HfZrO4 in Pc, Ti on Hf's site, polar orthorhombic phase, Hf and Zr in alternate (001) planes, charge +2, spin 1, about C1 symmetry, nucleus: O with 1 Ti at 1.94 Å, 2 Zr at 2.16 to 2.36 Å and 1 Hf at 2.31 Å, 2.66 Å from the atom with the most spin | r2SCAN on HSE06 geometries (remark: a lower, rearranged state exists) | CQ(¹⁷O): 1.23 MHz | Voronoi atomic spin population ρ: 0.036 electrons
α-quartz SiO2 in P3221, no. 154, defect pair of a Ge substitutional on Si and a N substitutional on O, charge 0, spin 1/2, about C1 symmetry, nucleus: O with 1 Si at 1.62 Å and 1 Ge at 1.73 Å, 2.85 Å from the atom with the most spin | r2SCAN on HSE06 geometries | CQ(¹⁷O): -6.16 MHz | Voronoi atomic spin population ρ: 0.013 electrons
ZnO, Au substitutional on Zn, charge 0, spin 1/2, about Cs symmetry, nucleus: O with 4 Zn at 1.98 Å, 3.23 Å from the atom with the most spin | PBEsol on HSE06 geometries | CQ(¹⁷O): -0.49 MHz | Voronoi atomic spin population ρ: 0.009 electrons
cubic Y2O3 in Ia-3, no. 206, Y vacancy, charge +1, spin 1, on the Y site with 6 O at a mean 2.28 Å, about C1 symmetry, nucleus: O with 1 O at 1.32 Å and 2 Y at 2.58 to 2.62 Å, 3.84 Å from the atom with the most spin, mean of 2 alike | DD-PBE0 on HSE06 geometries (remark: the state is in doubt; the sign means little, as η is near 1) | CQ(¹⁷O): 15.0 MHz